Simulation summary

According to DFT (PBE), a neutral Pb-on-Fe antisite (site 2 of 2) in PbFe2ZrO6 (space group R3) (30-atom cell, from the pure elements) (remark: not the ground state; doubtful) has an energy of formation of 0.6 eV. According to PET-OMAD-S (machine-learned potential), a neutral Si-site vacancy (site 3 of 4) in HfSi4Ti (space group Amm2) (30-atom supercell, referenced to the pure elements) has an energy of formation of 1.7 eV.